Calculated properties

HSE06 run on In1 O6 Ra2 Ru1 in Fm-3m finished: calculated band gap = 2.5 eV
HSE06 run on PbB12H12 in P31c finished: calculated band gap = 4.9 eV
HSE06 run on monoclinic LiYO2 in P21/c finished: calculated band gap = 5.8 eV
HSE06 run on Cs1 Ge1 I6 Y1 in P312 finished: calculated band gap = 3.8 eV